Computed values

Task: estimate the r2SCAN result for Zn₆Ca₅Sr [Cmmm, orthorhombic].
Answer: volume 25.2 Å³ per atom

Q: What does r2SCAN+rVV10 give for Tl₅At₃Br₂ [C2/m, monoclinic]?
A: The volume is 40.3 Å³ per atom.

Task: estimate the r2SCAN result for ZnAuSr₄ [P4/mmm, tetragonal].
Answer: volume 36.6 Å³ per atom

Q: What does r2SCAN give for Ga₄Zn₄Ag [I4/mmm, tetragonal]?
A: The volume is 16.0 Å³ per atom.

Task: estimate the r2SCAN result for Y2ZnGa [Fm-3m].
Answer: volume 22.6 Å³ per atom

Q: What does r2SCAN give for TbDyCu2O2Se2 [P4mm]?
A: The volume is 16.3 Å³ per atom.

Task: estimate the r2SCAN result for RhBiNaO₄ [Imma, orthorhombic].
Answer: volume 14.2 Å³ per atom

Q: What does r2SCAN give for ZnAuSr [Pnma, orthorhombic]?
A: The volume is 23.7 Å³ per atom.